Calculated properties

Task: estimate the r²SCAN+rVV10 result for HfWO5 (P21/c).
Answer: formation energy from the elements -2.96 eV per atom

Q: What does r²SCAN+U give for orthorhombic manganese selenite (MnSeO3) (Pnma)?
A: The bulk elastic modulus is 88 GPa.

Q: What does r²SCAN give for tetragonal aluminum orthoborate (AlBO3) (I-4m2)?
A: The r2SCAN high-frequency relative permittivity is 3.12.

Task: estimate the r²SCAN+rVV10 result for hexagonal VSnAs2 (P63/mmc).
Answer: atomic volume 19.6 Å3/atom

Q: What does r²SCAN+U give for Ni3TiO5 (P3)?
A: The atomic volume is 9.8 Å3/atom.

Task: estimate the r²SCAN result for hexagonal AgAl3O5 (P-6m2).
Answer: atomic volume 9.7 Å3/atom

Task: estimate the r²SCAN+rVV10 result for Cu3NbTe4 (P3m1).
Answer: modulus of rigidity (G) 13 GPa and Young modulus 36 GPa

Task: estimate the HSE result for MgBe2H6 (P21).
Answer: calculated band-gap energy 5.82 eV

Q: What does r²SCAN give for tetragonal InRuO4 (I41md)?
A: The total magnetic moment per atom is 0.00 Bohr magnetons per atom.

Task: estimate the r²SCAN result for SrLa3SbSe4 (P2/m).
Answer: formation energy from the elements -2.10 eV per atom

Task: estimate the r²SCAN result for tetragonal Mo4C (P4/mmm).
Answer: formation energy from the elements 0.12 eV per atom

Q: What does r²SCAN+U give for Y2Ni2O5 (Cmcm)?
A: The ρ is 5.93 g/cm³ and the energy relative to competing phases is 147 meV per atom.

Q: What does r²SCAN give for monoclinic BaV3NS4 (Pm) (remark: the magnetic order is undecided)?
A: The total magnetic moment per atom is 0.00 Bohr magnetons per atom.

Q: What does r²SCAN+rVV10 give for monoclinic Mn2Ga2Al2Te7Se (Pm)?
A: The E(lowest collinear) − E(spin spiral) is 7.8 meV per magnetic atom, the turn angle per unit length of the magnetic spiral is 298 ° per nm, the spin-spiral period length 2π/q is 12 angstrom and the deviation from collinearity of the nearest mutually rotated spins in the spin spiral is 62 degrees.

Q: What does r²SCAN+rVV10 give for trigonal ScCoNi3As4 (P3m1)?
A: The largest site-resolved magnetic moment is 2.03 Bohr magnetons and the unsigned degree of spin polarisation at EF is 13 %.

Task: estimate the HSE result for monoclinic BaCu2S2 (P21/c).
Answer: calculated band-gap energy 2.19 eV
Measurements on BaCu2S2 (α, Pnma) find a band gap of 2.3 eV.